Ag3FeOF4 (Pc, no. 7) / r2SCAN+U / volumetric mass density: 6.52 g/cm3
La3RuI3 (P21/m) / r2SCAN+rVV10 / volumetric mass density: 5.86 g/cm3 / energy relative to the most stable decomposition products: -43 meV/atom / crystal binding energy relative to isolated atoms: 4.66 eV/atom / electronic density of states at the Fermi level N(E_F): 0.15 per eV per atom
Y2Pt2BiSb (P-4m2, no. 115) / PBE / volumetric mass density: 10.01 g/cm3 / energy relative to the most stable decomposition products: 2 meV/atom / crystal binding energy relative to isolated atoms: 5.24 eV/atom / electronic density of states at the Fermi level N(E_F): 0.008 per eV per atom
Ca2Rh2In (P4/mbm, no. 127) / r²SCAN / volumetric mass density: 6.19 g/cm3 / crystal binding energy relative to isolated atoms: 4.04 eV/atom / electronic density of states at the Fermi level N(E_F): 0.32 per eV per atom
Cs3NiCl5 (I4/mcm, no. 140) / PBE / volumetric mass density: 3.20 g/cm3 / energy relative to the most stable decomposition products: 33 meV/atom / crystal binding energy relative to isolated atoms: 3.12 eV/atom
Mn2(BF4)F3 (C2, no. 5) / r2SCAN+U+rVV10 / volumetric mass density: 3.39 g/cm3 / energy relative to the most stable decomposition products: 38 meV/atom
cerium scandate (Pnma, no. 62) / PBE / volumetric mass density: 5.82 g/cm3 / energy relative to the most stable decomposition products: 12 meV/atom / crystal binding energy relative to isolated atoms: 6.99 eV/atom
Ac2CuTiO6 (P21/c, no. 14) / r2SCAN+U / volumetric mass density: 8.60 g/cm3 / energy relative to the most stable decomposition products: -11 meV/atom
arsenic anhydride (C2/c, no. 15) / r²SCAN / volumetric mass density: 4.79 g/cm3 / energy relative to the most stable decomposition products: 80 meV/atom / crystal binding energy relative to isolated atoms: 3.98 eV/atom [experimental value: As2O5 (P212121): cohesive energy = 4.0329 eV per atom (0 K); As2O5 (amorphous): density = 4.32 g/cm³ (298 K)]
V6ReGe (Pm-3, no. 200) / r²SCAN / volumetric mass density: 8.69 g/cm3 / energy relative to the most stable decomposition products: 40 meV/atom / crystal binding energy relative to isolated atoms: 5.24 eV/atom / electronic density of states at the Fermi level N(E_F): 0.76 per eV per atom
Ag2CO3 (C2/c) / PBE+D3 / volumetric mass density: 5.84 g/cm3 [experimental value: Ag2CO3 (P21/m): density = 6.077 g/cm³ (given as specific gravity)]
L12 TiRh3 / PBE / volumetric mass density: 10.39 g/cm3 / energy relative to the most stable decomposition products: -110 meV/atom / crystal binding energy relative to isolated atoms: 6.24 eV/atom / electronic density of states at the Fermi level N(E_F): 0.93 per eV per atom [experimental value: density = 10.51 g/cm³]
NbNiB (Cmcm, no. 63) / r²SCAN / volumetric mass density: 8.11 g/cm3 / crystal binding energy relative to isolated atoms: 6.35 eV/atom / electronic density of states at the Fermi level N(E_F): 0.41 per eV per atom
CsNbBr3 (P63/mmc) / r²SCAN / volumetric mass density: 4.73 g/cm3 / energy relative to the most stable decomposition products: 59 meV/atom / crystal binding energy relative to isolated atoms: 3.62 eV/atom
La2CdIrO6 (P21/c, no. 14) / PBE / volumetric mass density: 8.08 g/cm3 / energy relative to the most stable decomposition products: 29 meV/atom / crystal binding energy relative to isolated atoms: 5.66 eV/atom / electronic density of states at the Fermi level N(E_F): 0.61 per eV per atom
G-phase Mn6Ni16Ge7 / r²SCAN / volumetric mass density: 8.21 g/cm3 / energy relative to the most stable decomposition products: -22 meV/atom / crystal binding energy relative to isolated atoms: 4.48 eV/atom / electronic density of states at the Fermi level N(E_F): 0.63 per eV per atom